NS2O (P-1), at 6 GPa | r2SCAN+D3(BJ) | calculated bandgap 1.55 eV
tetragonal Cs₅AuO₂Se (P4/mmm) | SevenNet-l3i5 (machine-learned potential) | bulk modulus B0 20 GPa
rhombohedral CdMg₄S₂Se₃ (R3m) | DFT-r2SCAN | ΔEf -1.38 eV/atom
rhombohedral BaMgTl₂Cl₆ (R-3) | DFT-r2SCAN | minimum optical phonon frequency ω_min at the Γ point (imaginary modes negative) 38.28 1/cm | mean high-frequency relative permittivity 3.118 | long-wavelength index of refraction (isotropic average) 1.766 | birefringence (ne − no) -0.042
trigonal Ti₂Sn₃S₄Se₆ (P3m1) | rVV10 | average volume per atom 24.1 Å3/atom
trigonal NaPbIrH₆ (P3m1) | DFT-PBEsol | average volume per atom 11.2 Å3/atom
MoPt2-type WPt₂, +3% biaxial strain in the (001) plane | DFT-r2SCAN (remark: without LO-TO splitting) | highest phonon wavenumber at q = 0 (without LO–TO splitting) 189 1/cm
tetragonal AgCu₂Al (I4/mmm) | DFT-PBEsol | minimum optical phonon frequency ω_min at the Γ point (imaginary modes negative) 153.3 1/cm | basal-plane resistivity due to electron-phonon scattering at 300 K 4.957 μΩ-cm | ρc (phonon-limited, 300 K) 6.375 μΩ-cm | λ 0.321 | average distance an electron travels between collisions at 300 K 15.64 nm
orthorhombic BaSrAl₄S₄Se₄ (C222), at 6 GPa | DFT-r2SCAN (remark: without LO-TO splitting) | highest phonon wavenumber at q = 0 (without LO–TO splitting) 516 1/cm
orthorhombic LaCo₃Pd₂ (Cmmm), -3% uniaxial strain along [010], other dimensions held | DFT-r2SCAN | average nearest-neighbour interatomic distance 2.512 angstrom | shortest Co–neighbor distance in the first coordination shell 2.338 angstrom | distance from Co to its farthest first-shell neighbor 2.630 angstrom
hexagonal Ti₄N₂PAs (P-6m2) | PBEsol+DMFT | calculated bandgap 0.00 eV
orthorhombic NbAl₂ (Pmmn) | DFT-HSE06 | calculated bandgap 0.00 eV